Simulation summary

| crystal | system | method | remark | result |
|---|---|---|---|---|
| ferroelectric orthorhombic HfO2 | Al_Hf-Va_O associate, minimum-energy configuration at every charge state | HSE06 | not checked against measurements | (0/−) level relative to the valence band maximum 4.42 eV; pressure derivative of the (0/-1) level position above the valence-band maximum 6 meV/GPa; pressure derivative of the (0/-1) level depth below the conduction-band minimum 3 meV/GPa |
| 4H-SiC | Pd_Si center, at the h site of Si, total magnetic moment 3 μ_B for q = -1 and 2 μ_B for q = -2 | HISS | this method missed its lab check | (−/2−) level relative to the valence band maximum 2.85 eV; (−/2−) level's depth below the conduction band minimum 0.83 eV |